At the r²SCAN level, La2ZnCu3 in Pmm2 shows an E$_{form}$ of -0.2 eV per atom.

According to r²SCAN+SOC, HgPb$_{4}$SSe$_{4}$ in R3m, No. 160 has a calculated band gap E$_{g}$ of 0.6 eV.